We ran TPSSh on Ca2SnSe2S (No. 44) ((001) in-plane biaxial strain of +2.25%) and found that its calculated energy band gap is 1.85 eV.